{"compound": "face-centered cubic cobalt", "system": "W_Co, substituted fraction x = 1/27", "method": "r2SCAN", "remark": "doubtful", "net spin magnetization integrated over the cell [μB]": 45.34}
{"compound": "chalcopyrite zinc germanium arsenide", "space_group": "I-42d, no. 122", "system": "Cr_Ge, substituted fraction x = 1/8", "method": "PBEsol", "net spin magnetization integrated over the cell [μB]": 2, "maximum atom-resolved spin moment [μB]": 2.165}
{"compound": "Mn2SnS6", "space_group": "C2/m", "system": "neutral S vacancy (next to 3 Mn), 27-atom cell", "method": "r2SCAN+rVV10", "net spin magnetization integrated over the cell [μB]": 20, "maximum atom-resolved spin moment [μB]": 3.619}
{"compound": "In2GaTeSe2", "system": "neutral Ga vacancy (next to 1 In and 3 Te) in a sheet, 36-atom cell", "method": "r2SCAN", "net spin magnetization integrated over the cell [μB]": 1, "maximum atom-resolved spin moment [μB]": 0.290}
{"compound": "Sc2Br2Cl", "space_group": "C2/m, no. 12", "system": "V_Br^{0} (3-fold site), supercell size: 30 atoms", "method": "r2SCAN+D3(BJ)", "net spin magnetization integrated over the cell [μB]": 1, "maximum atom-resolved spin moment [μB]": 0.174}
{"compound": "4H-zinc sulphide", "system": "Ge_S (site 1 of 2), substituted fraction x = 1/16", "method": "LDA", "remark": "doubtful: the moment doesn't fit the electron count, so bands are partly filled on this k-mesh", "net spin magnetization integrated over the cell [μB]": 0.614, "maximum atom-resolved spin moment [μB]": 0.266}
{"compound": "V2TiMoS8", "space_group": "Pmm2", "system": "Pb substituting for V (site 2 of 2), 1 in 4", "method": "HISS", "net spin magnetization integrated over the cell [μB]": 3.696, "maximum atom-resolved spin moment [μB]": 1.297}
{"compound": "Pb3TiSn2O9", "space_group": "P3m1, no. 156", "system": "V_Pb^{0} (site 1 of 3), supercell size: 30 atoms", "method": "MS1", "net spin magnetization integrated over the cell [μB]": 2, "maximum atom-resolved spin moment [μB]": 0.193}
{"compound": "BiSb5Te9", "space_group": "P3m1", "system": "neutral Sb vacancy (site 3 of 5), 45-atom cell", "method": "LDA", "remark": "doubtful", "net spin magnetization integrated over the cell [μB]": 0.000, "maximum atom-resolved spin moment [μB]": 0.000}
{"compound": "Ga2SeS", "system": "Sb substituting for Se in a sheet, 1 in 8", "method": "r2SCAN+D4", "net spin magnetization integrated over the cell [μB]": 1, "maximum atom-resolved spin moment [μB]": 0.236}
{"compound": "MgCrP2O7", "space_group": "C2, no. 5", "system": "V_O^{0} (site 4 of 4), supercell size: 33 atoms", "method": "WC", "net spin magnetization integrated over the cell [μB]": 12, "maximum atom-resolved spin moment [μB]": 3.737}
{"compound": "Sc2InAl2N5", "space_group": "Imm2", "system": "neutral Al vacancy (site 2 of 2), 50-atom cell", "method": "r2SCAN+D3(BJ)-ATM", "remark": "doubtful: the moment doesn't fit the electron count, so bands are partly filled on this k-mesh", "net spin magnetization integrated over the cell [μB]": 2.846, "maximum atom-resolved spin moment [μB]": 0.508}
{"compound": "Heusler MnCo2Si", "method": "HSEsol", "net spin magnetization integrated over the cell [μB]": 40.43, "maximum atom-resolved spin moment [μB]": 3.439, "experiment": "ordered moment = 3.57 μB (Heusler, for Mn)"}
{"compound": "Ba2ZnO3", "space_group": "C2/c, no. 15", "system": "Ru_Zn, substituted fraction x = 1/4", "method": "DD-r2SCANH", "remark": "doubtful: a missing or small moment may come from starting with too little spin, or none", "net spin magnetization integrated over the cell [μB]": 2, "maximum atom-resolved spin moment [μB]": 1.558}
{"compound": "rock-salt CaO", "space_group": "Fm-3m", "system": "Sc substituting for Ca, 6.25% Sc", "method": "TASK", "remark": "doubtful: the moment doesn't fit the electron count, so bands are partly filled on this k-mesh", "net spin magnetization integrated over the cell [μB]": 0.778, "maximum atom-resolved spin moment [μB]": 0.287}
{"compound": "scandium aluminate perovskite", "space_group": "Pnma, no. 62", "system": "Ge_Al, x_Ge = 25%", "method": "mBJ", "net spin magnetization integrated over the cell [μB]": 1, "maximum atom-resolved spin moment [μB]": 0.456}
{"compound": "Cs2As3", "space_group": "Fmmm, no. 69", "system": "Si_As (site 2 of 2), substituted fraction x = 1/18", "method": "PBEsol", "remark": "doubtful: the moment doesn't fit the electron count, so bands are partly filled on this k-mesh", "net spin magnetization integrated over the cell [μB]": 0.651, "maximum atom-resolved spin moment [μB]": 0.101}
{"compound": "SrFe2OSe2", "space_group": "Pmmn, no. 59", "system": "S_Se, substituted fraction x = 1/8", "method": "PBEsol", "remark": "not the ground state; doubtful: the moment doesn't fit the electron count, so bands are partly filled on this k-mesh", "net spin magnetization integrated over the cell [μB]": 27, "maximum atom-resolved spin moment [μB]": 2.844}
{"compound": "langasite-type Ca3Al3Si2NbO14", "system": "Pb_Al, substituted fraction x = 1/6", "method": "PBEsol", "net spin magnetization integrated over the cell [μB]": 1, "maximum atom-resolved spin moment [μB]": 0.170}
{"compound": "W3MoSe4Te4", "space_group": "P-6m2, no. 187", "system": "Sb_Mo, substituted fraction x = 1/4", "method": "r2SCAN+rVV10", "remark": "doubtful", "net spin magnetization integrated over the cell [μB]": 0.133, "maximum atom-resolved spin moment [μB]": 0.039}
{"compound": "TlCr5Se8", "space_group": "P-1, no. 2", "system": "Ti_Cr (site 1 of 3), substituted fraction x = 1/10", "method": "r2SCAN", "net spin magnetization integrated over the cell [μB]": 28, "maximum atom-resolved spin moment [μB]": 3.105}
{"compound": "ZnN2H4Te", "space_group": "P21, no. 4", "system": "V_H^{0} (site 3 of 4), supercell size: 32 atoms", "method": "r2SCAN+rVV10", "net spin magnetization integrated over the cell [μB]": 1}
{"compound": "K4H3F", "space_group": "I4/mmm", "system": "neutral H vacancy (site 2 of 2), 32-atom cell", "method": "PBEsol+D3(BJ)", "net spin magnetization integrated over the cell [μB]": 1, "maximum atom-resolved spin moment [μB]": 0.016}
{"compound": "AgCu2PS4", "space_group": "Pmn21, no. 31", "system": "Mn_P, substituted fraction x = 1/4", "method": "TM", "net spin magnetization integrated over the cell [μB]": 2, "maximum atom-resolved spin moment [μB]": 2.271}